r²SCAN+rVV10 run on LaPt₂(110) deposited on AlP(110) (remark: this method failed a lab check: work of separation) finished: ideal work of separation = 2.06 J/m²
r²SCAN+rVV10 run on CuAu(101) on fluorite-type PbF₂(111) (remark: this method failed a lab check: a work of adhesion's change between two substrates) finished: ideal work of separation = 0.63 J/m², work of adhesion (limited to the metal's work of cohesion) = 0.63 J/m², contact angle θ = 123 degrees
r²SCAN+rVV10 run on NiAl(110) on rhombohedral MoB2-type MoB₂(101̄4) finished: ideal work of separation = 3.25 J/m², work of adhesion (limited to the metal's work of cohesion) = 3.25 J/m², contact angle θ = 51 degrees, metal–substrate distance = 1.64 Å
r²SCAN+rVV10 run on AlAs(110) deposited on InP(110) finished: work of separation W_sep = 1.85 J/m², smallest atom-to-atom distance between the two slabs = 2.37 Å, dipole at the interface = 0.09 eV
r²SCAN+rVV10 run on CuZn(110) on lithium niobate-type LiNbO₃(112̄0) (remark: this method failed a lab check: a work of adhesion's change between two substrates) finished: ideal work of separation = 0.74 J/m², work of adhesion (limited to the metal's work of cohesion) = 0.74 J/m², contact angle θ = 123 degrees
r²SCAN+rVV10 run on Fm-3m RbI(110) on F-43m CdTe(110) finished: ideal work of separation = 0.20 J/m², shortest nearest-neighbour distance across the interface = 2.92 Å, interfacial dipole energy = -0.61 eV
r²SCAN+rVV10 run on MgPd(110) deposited on MnPt(110) finished: ideal work of separation = 2.86 J/m², shortest nearest-neighbour distance across the interface = 2.56 Å, ΔΦ (MgPd relative to MnPt) = -0.47 eV
r²SCAN+rVV10 run on AlN(101̄0) deposited on NaNO₃(101̄4) finished: ideal work of separation = 1.12 J/m², shortest nearest-neighbour distance across the interface = 1.94 Å, interfacial dipole energy = 1.15 eV
r²SCAN+rVV10 run on Pd(110) deposited on HfTe₅(010) finished: ideal work of separation = 1.92 J/m², shortest nearest-neighbour distance across the interface = 2.55 Å, ΔΦ (Pd relative to HfTe₅) = 0.33 eV
r²SCAN+rVV10 run on P4132 Nb3Al2C(100) on Fm-3m Al(100) finished: ideal work of separation = 3.21 J/m², shortest nearest-neighbour distance across the interface = 1.96 Å, ΔΦ (Nb₃Al₂C relative to Al) = -0.44 eV
r²SCAN+rVV10 run on GeSb₂Te₄(0001) deposited on hexagonal CdSe(101̄0) finished: ideal work of separation = 0.35 J/m², shortest nearest-neighbour distance across the interface = 3.16 Å, interfacial dipole energy = -0.69 eV
r²SCAN+rVV10 run on HfN(100) deposited on CuPN₂(101) (remark: this method failed a lab check: work of separation) finished: ideal work of separation = 2.71 J/m²
r²SCAN+rVV10 run on Pd₅B₂(100) deposited on La₂Pd₂O₅(110) (remark: this method failed a lab check: work of separation) finished: ideal work of separation = 2.16 J/m²
r²SCAN+rVV10 run on Pt(111) on B-terminated aluminium diboride-type TiB₂(0001) (remark: this method failed its lab check) finished: ideal work of separation = 4.29 J/m², contact angle θ = 0 degrees
r²SCAN+rVV10 run on tetragonal MoO₂(001) deposited on FeNi₃(100) finished: ideal work of separation = 2.84 J/m², shortest nearest-neighbour distance across the interface = 1.88 Å, ΔΦ (MoO₂ relative to FeNi₃) = -0.49 eV
r²SCAN+rVV10 run on FePt(001) deposited on cubic TaN(100) finished: ideal work of separation = 3.31 J/m², shortest nearest-neighbour distance across the interface = 2.44 Å, ΔΦ (FePt relative to TaN) = 2.17 eV